Simulation summary

Compound & Space group & Case & Method & Remark & Result \\
\hline
orthorhombic arsenic pentoxide & - & N$_{O}$, 4a site (0.21, 0.22, 0.25), in equilibrium with the host's decomposition products & r2SCAN with HSE06 band edges & - & E$_{form}$ (E$_{F}$ at midgap) 4.21 eV \\
GeO & Pca21 & - & r2SCAN+rVV10 with HSE06 band edges & - & p-type doping limit above the VBM -0.66 eV; n-type doping limit (E$_{CBM}$ − E$_{F}$) 1.00 eV \\
Lu3Ga5O12 & Ia-3d & interstitial Ga, in the growth that favours it most & r2SCAN with HSE06 band edges & - & E$_{form}$ (E$_{F}$ at midgap) 2.23 eV \\
AlSr$_{3}$Sb$_{3}$ & Cmce, #64 & small hole polaron & r2SCAN+rVV10 & no self-trapped carrier was found & polaron binding energy 0.00 eV \\